{"formula": "CuSbSe", "sg": "Pnma, No. 62", "case": "neutral Cu-site vacancy (V_Cu), 24-atom cell, chemical potentials of the pure elements", "xc": "r2SCAN+SOC", "remark": "doubtful: it includes the strain energy of another functional's geometry", "formation energy [eV]": 0.12}